First-principles data

Compound; Space group; System; Theory; Result; lab value
NbMoO₄; P2₁2₁2; -; r²SCAN+U with independent particles and r²SCAN+U's gap, at long wavelengths; "long-wave birefringence by independent particles 0.081; long-wave refractive index by independent particles 2.59"; -
Cu₃ZnTe₄; I-42m; -; r²SCAN+rVV10; net moment 0.0 μB/atom; -
(111)-oriented HfSnO₄ surface; Pmmm; -; r2SCAN; surface energy 1.7 J/m2; -
LaCoGe; P4/nmm; -; r2SCAN; "density 7.07 g/cm³; energy above competing phases 37 meV/atom; cohesive energy 4.78 eV/atom; states at Fermi level 0.44 per eV per atom"; -
VBO₄; I4₁/amd; temperature: 300; Boltzmann equation in r²SCAN; "mean lattice thermal conductivity in r2SCAN at 300 K 36.8 W/(m K); lattice thermal conductivity in its worst direction at 300 K by the Boltzmann equation in r2SCAN 32.56 W/(m K); ratio of the best direction's lattice thermal conductivity to the worst's at 300 K by the Boltzmann equation in r2SCAN 1.39; mean width of the phonons, as a share of their frequency, at 300 K by the Boltzmann equation in r2SCAN 0.70 %; share of the lattice thermal conductivity that is tunnelling between modes at 300 K by the Boltzmann equation in r2SCAN 1.68 %"; -
HfSeS; P21/m; carriers: electrons; HSE06; "electron mass in HSE06, in the lightest direction 0.44 mₑ; electron mass in HSE06, in the heaviest direction 2.44 mₑ; assured density-of-states mass of the electrons in HSE06 1.22 mₑ; complexity factor of the electrons in HSE06 3.6; assured complexity factor of the electrons in HSE06 3.2; least vertical distance from the electrons' band to the next, near its edge, in HSE06 0.00 eV"; -
(110)-oriented Sr₄Ga₈Ge₁₅ surface; I-42m; -; r²SCAN+rVV10; ionization energy 4.3 eV; -
bismutocolumbite (bismuth niobate); -; (101) face; r2SCAN; surface energy 0.7 J/m2; -
KF; P63/mmc; -; HSE06; calculated least direct gap 7.85 eV; KF (rocksalt, Fm-3m): band gap = 10.7 eV
Mg2GeSe4; Pnma; -; r2SCAN; lattice thermal conductivity in its best direction at 300 K by the Boltzmann equation in r2SCAN 3.74 W/(m K); -
TaW2B; Cmcm; (101) surface; r2SCAN; surface energy 3.5 J/m2; -
BaCu14O8; C2/c; -; r²SCAN+U; share of the heat-carrying phonons' scattering that is by four-phonon collisions at 300 K by the Boltzmann equation in r2SCAN+U 19.8 %; -